First-principles data

clean GaAs(001) β2(2×4), neutral Si atom on Ga's site, 2.55 nm² cell
functional: rev-vdW-DF2//r2SCAN+rVV10
remark: r2SCAN+rVV10 missed its lab check; includes a rearrangement of the surface; the reference has a trapped carrier, so it depends on that one's depth
segregation energy from layer 6 to layer 4, negative if favorable: -0.19 eV